Calculated properties

nitrided SiO₂ film on the Si(001) substrate, Si atom (bonded to 1 O at 1.66 Å, 1 S at 2.12 Å and 2 Si at 2.34 to 2.35 Å; bonded to the added S; 1.2 Å into the Si from the interface) at a regular Si-Si bond with added S (charge 0; 0.9 Å into the Si from the interface) in a stack by HSE06 ΔSCF (remark: atoms' shifts narrowly missed their lab check; one small model of the interface; the frozen core made Si's shifts 12% too large in test molecules) -> Si 2p core-level shift (CLS) referenced to the same atom in the defect-free cell 0.39 eV
HfSiO4 (I41/amd), P on Si's site next to Si on Hf's site, charge +1, atom: Si with 5 O at 1.75 to 1.88 Å and 1 Si at 2.56 Å, part of the defect by HSE06 ΔSCF on r²SCAN geometries (remark: such values missed their lab check; the frozen core may make Si's shifts 10 to 20% too large) -> Si 2p BE shift vs. pristine crystal 2.79 eV